First-principles data

Crystal  Space group  System  Method  Cubic anharmonic force as a percentage of the harmonic force at classical thermal displacements  Percent of heat-carrying phonon scattering due to four-phonon processes  Percent of lattice heat conduction due to interband phonon tunneling
Ti2Pt2GaSb  I-42d  at 300 K  r2SCAN  15  3  2
alpha-tungsten silicide  -  at 300 K  r2SCAN  11  3  0.00
hexagonal Hf2N2S  P6_3/mmc, No. 194  at 300 K  r2SCAN  13  4  0.00
tetragonal magnesium cadmium zinc sulfide (MgCdZn2S4)  I-42m, No. 121  at 300 K  r2SCAN  21  13  1
zincblende carborundum  -  at 300 K  r2SCAN  10  1  1
CuMnTeS  R3m  at 300 K  r2SCAN  27  25  1
monoclinic AgInW2O8 (silver indium tungsten oxide)  C2/c, No. 15  at 600 K  r2SCAN  20  13  26
spinel MnLu2Se4  -  at 600 K  r2SCAN+rVV10  28  19  9